Simulation summary

compound & system & functional & remark & Bader charge of the Zn atom [e] & total Bader charge of the ligands [e] & outward displacement of the Zn atom [Å] & length of the Zn atom's shortest bond to the surface [Å] & number of the Zn atom's remaining bonds to the surface \\
\hline
(100)-oriented δ-ZnCl2 surface & top Zn atom (originally bonded to 4 Cl) carrying 2 tfac (the surface has 2 Cl fewer; tfac = trifluoroacetylacetonate), 1.82 nm² surface cell & r²SCAN+rVV10 & a state may be metastable & 1.36 & -1.41 & 0.58 & 2.33 & 2 \\
ZnF2(110) & top Zn atom (originally bonded to 5 F) carrying 1 DME (DME = 1,2-dimethoxyethane), 1.65 nm² cell & r²SCAN+rVV10 & - & 1.52 & 0.15 & 0.18 & 2.01 & 5 \\